DFT results

crystal & symmetry & system & functional & remark & result \\
\hline
Ta2N & P-3m1 & - & r²SCAN with spin–orbit coupling + Boltzmann transport & the same calculation in r2SCAN missed its lab check & a-axis phonon-limited resistivity at 295 K 24.6 micro-ohm cm; electron-phonon resistivity at 295 K along [001] 13.4 micro-ohm cm; phonon-limited electrical resistivity at 295 K, averaged over directions 19.2 micro-ohm cm \\
Li1 Pt7 & Fm-3m & - & RPBE + Boltzmann transport & the same calculation in r2SCAN missed its lab check & resistivity due to electron-phonon scattering at 295 K 11.6 micro-ohm cm; resistivity due to electron-phonon scattering at 373 K 14.7 micro-ohm cm; resistivity due to electron-phonon scattering at 673 K 25.5 micro-ohm cm \\
D022 NbPd3 & I4/mmm & - & PBEsol + Boltzmann transport & the same calculation in r2SCAN missed its lab check & a-axis phonon-limited resistivity at 295 K 10.7 micro-ohm cm; electron-phonon resistivity at 295 K along [001] 18.0 micro-ohm cm; phonon-limited electrical resistivity at 295 K, averaged over directions 12.4 micro-ohm cm \\
D022-TiGa3 & - & - & PBEsol + Boltzmann transport with electron-phonon scattering & the same calculation in r2SCAN missed its lab check & a-axis phonon-limited resistivity at 295 K 11.1 micro-ohm cm; electron-phonon resistivity at 295 K along [001] 12.4 micro-ohm cm; phonon-limited electrical resistivity at 295 K from the direction-averaged conductivity 11.5 micro-ohm cm; electron mean free path at 295 K, ρλ/ρ_ph 12.4 nm \\
CsCl-type YTl & - & - & RPBE + Boltzmann transport with electron-phonon scattering & the same calculation in r2SCAN missed its lab check & resistivity due to electron-phonon scattering at 295 K 34.2 micro-ohm cm; electron mean free path at 295 K, ρλ/ρ_ph 5.21 nm \\
trigonal SrGe2 & - & - & RPBE + Boltzmann transport with electron-phonon scattering & the same calculation in r2SCAN missed its lab check & a-axis phonon-limited resistivity at 295 K 57.4 micro-ohm cm; electron-phonon resistivity at 295 K along [001] 149 micro-ohm cm; phonon-limited electrical resistivity at 295 K from the direction-averaged conductivity 72.2 micro-ohm cm; electron mean free path at 295 K, ρλ/ρ_ph 12.1 nm \\
In2 Li1 Pd1 & Fm-3m & - & r²SCAN with spin–orbit coupling + Boltzmann transport & the same calculation in r2SCAN missed its lab check & resistivity due to electron-phonon scattering at 295 K 9.76 micro-ohm cm; resistivity due to electron-phonon scattering at 373 K 12.5 micro-ohm cm; resistivity due to electron-phonon scattering at 673 K 22.6 micro-ohm cm \\
Al1 B2 & P6/mmm & - & PBEsol + Boltzmann transport with electron-phonon scattering & the same calculation in r2SCAN missed its lab check & a-axis phonon-limited resistivity at 295 K 3.68 micro-ohm cm; electron-phonon resistivity at 295 K along [001] 3.20 micro-ohm cm; phonon-limited electrical resistivity at 295 K from the direction-averaged conductivity 3.51 micro-ohm cm; electron mean free path at 295 K, ρλ/ρ_ph 26.5 nm \\
Au3Cd & Pm-3m & - & RPBE + Boltzmann transport with electron-phonon scattering & the same calculation in r2SCAN missed its lab check & resistivity due to electron-phonon scattering at 295 K 7.23 micro-ohm cm; electron mean free path at 295 K, ρλ/ρ_ph 12.6 nm \\
PtCu3 & Pm-3m & - & PBEsol + Boltzmann transport & the same calculation in r2SCAN missed its lab check & resistivity due to electron-phonon scattering at 295 K 3.33 micro-ohm cm; resistivity due to electron-phonon scattering at 373 K 4.25 micro-ohm cm; resistivity due to electron-phonon scattering at 673 K 7.63 micro-ohm cm \\
Lu1 Os2 Si2 & I4/mmm & - & PBEsol + Boltzmann transport & the same calculation in r2SCAN missed its lab check & a-axis phonon-limited resistivity at 295 K 18.2 micro-ohm cm; electron-phonon resistivity at 295 K along [001] 14.5 micro-ohm cm; phonon-limited electrical resistivity at 295 K, averaged over directions 16.8 micro-ohm cm \\
ScNi2Ga & Fm-3m & - & RPBE + Boltzmann transport with electron-phonon scattering & the same calculation in r2SCAN missed its lab check & resistivity due to electron-phonon scattering at 295 K 21.1 micro-ohm cm; electron mean free path at 295 K, ρλ/ρ_ph 4.24 nm \\
L10 TiGa & P4/mmm & - & RPBE + Boltzmann transport with electron-phonon scattering & the same calculation in r2SCAN missed its lab check & a-axis phonon-limited resistivity at 295 K 13.9 micro-ohm cm; electron-phonon resistivity at 295 K along [001] 31.0 micro-ohm cm; phonon-limited electrical resistivity at 295 K from the direction-averaged conductivity 17.0 micro-ohm cm; electron mean free path at 295 K, ρλ/ρ_ph 5.60 nm \\
Sr & Im-3m & - & RPBE + Boltzmann transport with electron-phonon scattering & - & resistivity due to electron-phonon scattering at 295 K 25.4 micro-ohm cm; electron mean free path at 295 K, ρλ/ρ_ph 11.8 nm \\
B1 Ni4 Y1 & P6/mmm & - & PBEsol + Boltzmann transport & the same calculation in r2SCAN missed its lab check & a-axis phonon-limited resistivity at 295 K 28.4 micro-ohm cm; electron-phonon resistivity at 295 K along [001] 9.62 micro-ohm cm; phonon-limited electrical resistivity at 295 K, averaged over directions 17.2 micro-ohm cm \\
ScNiGa2 & Cmcm & axes a < c < b & r²SCAN + Boltzmann transport with electron-phonon scattering & this method missed its lab check & a-axis phonon-limited resistivity at 295 K 14.0 micro-ohm cm; electrical resistivity due to phonon scattering at 295 K, current along b 22.8 micro-ohm cm; electron-phonon resistivity at 295 K along [001] 24.9 micro-ohm cm; phonon-limited electrical resistivity at 295 K from the direction-averaged conductivity 19.3 micro-ohm cm; electron mean free path at 295 K, ρλ/ρ_ph 8.04 nm \\
Al8 Mo3 & C2/m & - & PBEsol + Boltzmann transport & the same calculation in r2SCAN missed its lab check; it has a gap in HSE06, so may be no metal & intrinsic (phonon) resistivity ρ_xx along a at 295 K 178 micro-ohm cm; phonon-limited resistivity at 295 K, yy component, along b 298 micro-ohm cm; ρ_zz at 295 K (phonon-limited) 209 micro-ohm cm; ρ_xz at 295 K (phonon-limited) -43.6 micro-ohm cm; phonon-limited electrical resistivity at 295 K, averaged over directions 209 micro-ohm cm \\
Ir1 Li1 & P-6m2 & - & r²SCAN with spin–orbit coupling + Boltzmann transport & the same calculation in r2SCAN missed its lab check & a-axis phonon-limited resistivity at 295 K 10.8 micro-ohm cm; electron-phonon resistivity at 295 K along [001] 1140 micro-ohm cm; phonon-limited electrical resistivity at 295 K, averaged over directions 16.1 micro-ohm cm \\
TaPd & P4/nmm & - & RPBE + Boltzmann transport with electron-phonon scattering & the same calculation in r2SCAN missed its lab check & a-axis phonon-limited resistivity at 295 K 13.2 micro-ohm cm; electron-phonon resistivity at 295 K along [001] 26.1 micro-ohm cm; phonon-limited electrical resistivity at 295 K from the direction-averaged conductivity 15.8 micro-ohm cm; electron mean free path at 295 K, ρλ/ρ_ph 7.65 nm \\
Heusler LiAg2In & Fm-3m & - & PBEsol + Boltzmann transport & the same calculation in r2SCAN missed its lab check & resistivity due to electron-phonon scattering at 295 K 6.86 micro-ohm cm; resistivity due to electron-phonon scattering at 373 K 8.76 micro-ohm cm; resistivity due to electron-phonon scattering at 673 K 16.0 micro-ohm cm \\
cubic Laves phase Al2La & Fd-3m & - & r²SCAN with spin–orbit coupling + Boltzmann transport & the same calculation in r2SCAN missed its lab check; the mean free path is too short for Boltzmann transport to be reliable & resistivity due to electron-phonon scattering at 295 K 52.1 micro-ohm cm; resistivity due to electron-phonon scattering at 373 K 66.8 micro-ohm cm; resistivity due to electron-phonon scattering at 673 K 115 micro-ohm cm \\
Cu1 Pt7 & Fm-3m & - & PBEsol + Boltzmann transport & the same calculation in r2SCAN missed its lab check & resistivity due to electron-phonon scattering at 295 K 8.02 micro-ohm cm; resistivity due to electron-phonon scattering at 373 K 10.2 micro-ohm cm; resistivity due to electron-phonon scattering at 673 K 18.1 micro-ohm cm \\
Cu2 La1 & P6/mmm & - & RPBE + Boltzmann transport & the same calculation in r2SCAN missed its lab check & a-axis phonon-limited resistivity at 295 K 16.2 micro-ohm cm; electron-phonon resistivity at 295 K along [001] 28.1 micro-ohm cm; phonon-limited electrical resistivity at 295 K, averaged over directions 18.9 micro-ohm cm \\
LiMgPdSn & F-43m & - & r²SCAN + Boltzmann transport with electron-phonon scattering & this method missed its lab check & resistivity due to electron-phonon scattering at 295 K 8.21 micro-ohm cm; electron mean free path at 295 K, ρλ/ρ_ph 14.6 nm \\
Ba & Fm-3m & - & PBEsol + Boltzmann transport with electron-phonon scattering & the lattice has imaginary phonons at 295 K in one or more functionals & resistivity due to electron-phonon scattering at 295 K 49.8 micro-ohm cm; electron mean free path at 295 K, ρλ/ρ_ph 4.03 nm \\
Li2CdSn & Fm-3m & - & RPBE + Boltzmann transport with electron-phonon scattering & the same calculation in r2SCAN missed its lab check; the lattice has imaginary phonons at 295 K in one or more functionals & resistivity due to electron-phonon scattering at 295 K 22.7 micro-ohm cm; electron mean free path at 295 K, ρλ/ρ_ph 5.30 nm \\
Li1 Ni2 Si1 & Fm-3m & - & PBEsol + Boltzmann transport with electron-phonon scattering & the same calculation in r2SCAN missed its lab check & resistivity due to electron-phonon scattering at 295 K 5.92 micro-ohm cm; electron mean free path at 295 K, ρλ/ρ_ph 10.6 nm \\
Al3 Cu2 & P-3m1 & - & RPBE + Boltzmann transport & the same calculation in r2SCAN missed its lab check & a-axis phonon-limited resistivity at 295 K 8.16 micro-ohm cm; electron-phonon resistivity at 295 K along [001] 9.89 micro-ohm cm; phonon-limited electrical resistivity at 295 K, averaged over directions 8.67 micro-ohm cm \\
body-centered cubic Mo & - & - & PBEsol + Boltzmann transport with electron-phonon scattering & - & resistivity due to electron-phonon scattering at 295 K 5.19 micro-ohm cm; electron mean free path at 295 K, ρλ/ρ_ph 11.3 nm \\
Li3 Pb1 & Fm-3m & - & RPBE + Boltzmann transport with electron-phonon scattering & the same calculation in r2SCAN missed its lab check & resistivity due to electron-phonon scattering at 295 K 17.1 micro-ohm cm; electron mean free path at 295 K, ρλ/ρ_ph 7.80 nm \\
B2 Co2 Y1 & I4/mmm & - & r²SCAN with spin–orbit coupling + Boltzmann transport & the same calculation in r2SCAN missed its lab check & a-axis phonon-limited resistivity at 295 K 14.6 micro-ohm cm; electron-phonon resistivity at 295 K along [001] 9.42 micro-ohm cm; phonon-limited electrical resistivity at 295 K, averaged over directions 12.3 micro-ohm cm \\
L10 PdZn & P4/mmm & - & r²SCAN + Boltzmann transport & this method missed its lab check & a-axis phonon-limited resistivity at 295 K 4.92 micro-ohm cm; electron-phonon resistivity at 295 K along [001] 2.62 micro-ohm cm; phonon-limited electrical resistivity at 295 K, averaged over directions 3.81 micro-ohm cm \\